First-principles data

[r2SCAN+rVV10] amorphous In2O3, reaction In-O + NH3 → In-NH2 + H-O of one molecule with one In-O bond, at one 2.21 Å bond picked for a low transition state, with the attacked In bonded to 5 O, and the leaving O to 4 In at angles of 86°, 94° and 146° to the bond, in the product (remark: a learned potential made the glass; other bonds change too): In···O separation of the attacked centre and the leaving atom = 3.12 Å, distance of the molecule's nitrogen atom from the attacked indium atom = 2.14 Å, d(N_molecule–H_transferred) = 2.74 Å, distance between the leaving O and the transferred H = 1.03 Å